Formula; Case; Method; Remark; Result
Ru(0001) (clean surface); "reaction Ru(tmm)(CO)3 → Ru(tmm)(CO)2* + CO* (Ru(tmm)(CO)3 = tricarbonyl(trimethylenemethane)ruthenium) at a full inhibitor layer of (dimethylamino)dimethyl(octyl)silane (bound by SiMe2(nOct)(NMe2) → SiC12H28N* + ½ H2; 1.9 per nm²), less one molecule per cell,, 1.57 nm² surface unit cell"; rev-vdW-DF2//r2SCAN+rVV10; "not checked against measurements; the reference layer relaxed to a lower form"; ΔE_rxn (separated reactants → adsorbed products) -2.94 eV
a-HfO₂ with a surface OH coverage of 6.7 per nm²; "Hf(NO3)4 adsorbed on a full inhibitor layer of butanethiol (bound by BuSH + OH* → C4H9S* + H2O; 3.3 per nm²), less one molecule per cell,, 1.19 nm² surface unit cell"; r2SCAN+rVV10; one patch of a glass that a learned potential made; "nearest-neighbour distance from the molecule's O to surface H 2.23 angstrom; nearest-neighbour distance from the molecule's Hf to surface O 2.16 angstrom; z(Hf, precursor) − z(top heavy atom, undisturbed layer) 0.3 angstrom; adsorbate net charge from Bader analysis -0.19 e"
a-SiO₂ with a surface OH coverage of 4.1 per nm²; "triisobutylaluminium adsorbed on a full inhibitor layer of (dimethylamino)trimethylsilane (bound by SiMe3(NMe2) + H* → SiC3H9* + C2H7N; 2.8 per nm²), 1.45 nm² surface unit cell"; transition-state theory on ωB97M-V//r2SCAN+rVV10; "not checked against measurements; one patch of a glass that a learned potential made; the slab has a lower form; with estimated vibrations"; "log10 k_des (k_des in s⁻¹) for desorption of the intact molecule at 150 °C 10.9; log10 k_des (k_des in s⁻¹) for desorption of the intact molecule at 250 °C 12.6"
bare (100) face of TiN; "reaction MoO2Cl2 → MoO2Cl* + Cl* at a full inhibitor layer of iodoethane (bound by EtI → C2H5* + I*; 1.7 per nm²), less one molecule per cell,, 1.78 nm² surface unit cell"; r2SCAN+rVV10; "an unconfirmed saddle; its electronic state is in doubt"; "q_Bader of the reacting Ti atom at the transition state 1.87 e; q_Bader of the reacting Mo atom at the transition state 1.73 e; q_Bader of the reacting Cl atom at the transition state -0.69 e"
W(110) (clean surface); "reaction Ta(NMe2)5 → Ta(NMe2)4* + NMe2* (Ta(NMe2)5 = pentakis(dimethylamido)tantalum) at a full inhibitor layer of aniline (bound by aniline → C6H6N* + ½ H2; 2.7 per nm²), less one molecule per cell,, 1.48 nm² surface unit cell"; r2SCAN+rVV10; -; "r‡(Ta–N) for the reacting atoms 3.08 angstrom; r‡(N–W) for the reacting atoms 2.25 angstrom"
bare Cu(111); "reaction Hf(NMe2)4 → C8H23HfN4* + H* (by C-H scission; Hf(NMe2)4 = tetrakis(dimethylamido)hafnium) at a full inhibitor layer of butanoic acid (bound by nPrCOOH → C4H7O2* + ½ H2; 6.1 per nm²), less one molecule per cell,, 1.48 nm² cell, gas at 10 Pa"; transition-state theory on r2SCAN+rVV10; "not checked against measurements; a product has no bond to the surface, and might desorb; an unconfirmed saddle; assumes that the H is carried off; the inhibitors move aside, over an unknown barrier; with estimated vibrations"; "common logarithm of the net per-site reaction rate in s⁻¹ at 150 °C, competition from other reactions ignored -25.9; common logarithm of the net per-site reaction rate in s⁻¹ at 250 °C, competition from other reactions ignored -22.0; common logarithm of the net per-site reaction rate in s⁻¹ at 350 °C, competition from other reactions ignored -19.3"